Calculated properties

At the PBEsol level, BaAgAl6 (space group P4/mmm) shows a volume per atom of 21.1 Å³/atom.

At the PET-OMat-S (machine-learned potential) level, BAs (space group P63/mmc) shows an enthalpy of formation of 1.03 eV per atom.

At the r2SCAN+rVV10 level, ScAlGa (space group I4/mmm) shows a DOS within ~0.2 eV of EF of 0.478 states/eV per atom.

At the HISS level, RuPtO4 (space group Cmmm) (biaxially strained by -2.4% in the (001) plane) (remark: doubtful: the run may have ended in a false, metastable or unconverged electronic or spin state; without LO-TO splitting) shows a highest-frequency Γ mode without LO–TO splitting of 890 cm^-1.

According to PBEsol, Sr2Ag2SeTeF2 (space group P4mm) has a ΘD (elastic) of 246.5 K.

At the r2SCAN level, InAl2BP4 (space group Amm2) (remark: without LO-TO splitting) shows a highest-frequency Γ mode without LO–TO splitting of 587 cm^-1.

At the HSE06 level, ordered Cs0.5Rb0.5CaP (space group P4mm) shows a computed direct band gap of 2.578 eV and a harmonic mean of the directional hole effective masses of 0.937 m_e.

At the LDA level, Ni2Cu3 (space group R-3m) shows a DOS within ~0.2 eV of EF of 0.678 states/eV per atom and a max. atomic spin moment ms of 0.001 μB.

At the r2SCAN level, Mn3SnAs (space group P-4m2) (remark: doubtful: the cell is unstable against strain in DFT) shows a VRH shear modulus G of 6.49 GPa, an isotropic Young's modulus in the Voigt–Reuss–Hill (VRH) scheme of 18.77 GPa, a single-crystal elastic constant C11 of 87.63 GPa, a single-crystal elastic constant C12 of 50.51 GPa, a single-crystal elastic constant C13 of 44.27 GPa and a single-crystal elastic constant C33 of 68.56 GPa.

According to HSE06+D3(BJ), TaWS3Te (space group P3m1) (uniaxial [1-100] strain of +3%) has a volume per atom of 19.3 Å³/atom.

At the r2SCAN-L level, MgSn3Se4 (space group Cmmm) shows a volume per atom of 25.9 Å³/atom.

At the r2SCAN level, MoTa2NbC4 (space group P4/mmm) shows a calculated density of 11.34 g/cm^3, a mean distance to the closest neighbouring atom of 2.205 angstrom, a unit cell dimension a of 3.143 angstrom, a c-axis length of 8.881 angstrom and an average Mo-site bond length (6 nearest neighbors) of 2.218 angstrom.

According to PBEsol, Li3AgBr3I (space group Cm) has a VRH shear modulus G of 5.48 GPa, an isotropic Young's modulus in the Voigt–Reuss–Hill (VRH) scheme of 15.16 GPa, a Poisson's ratio νH in the Hill approximation of 0.383, a polycrystalline longitudinal sound velocity of 2.755 km s⁻¹ and an aggregate shear-wave velocity VS of 1.200 km s⁻¹.

At the PBEsol level, Pb2ZnSn2S5 (space group R-3m) shows a computed band gap Eg of 0.00 eV.

At the r2SCAN level, Tl2ZnGeS4 (space group I-42m) shows an electron effective mass m* of 0.33 m_e.

At the PET-OMat-S (machine-learned potential) level, Nb4Co3Ir5 (space group P2/m) shows a volume per atom of 14.9 Å³/atom.